Simulation summary

At the MACE-MPA-0 (machine-learned potential) level, Ni5AgIn9 (P31m) (+1% biaxial strain in the (0001) plane) shows a mean atomic volume of 19.3 A^3/atom.

According to SevenNet-l3i5 (machine-learned potential), MoPtSi (Cmmm) (remark: doubtful: it relaxed to a cell whose proportions differ from the given one's by over 8%) has a heat of formation of -0.35 eV per atom.

At the DFT (r2SCAN) level, trigonal Pb4CGe3 (P3m1, no. 156) shows a DOS near E_F (about ±0.2 eV) of 0.265 states/eV per atom, a polycrystalline shear modulus in the Voigt-Reuss-Hill approximation of 13.32 GPa, a Young's modulus (Voigt–Reuss–Hill average) of 35.65 GPa, a C11 of 66.94 GPa, a C12 of 31.39 GPa and a C13 of 17.97 GPa.

According to DFT-PBEsol, MnRhCoSi (F-43m) (-1% biaxial strain in the (001) plane) has a mean atomic volume of 11.9 A^3/atom.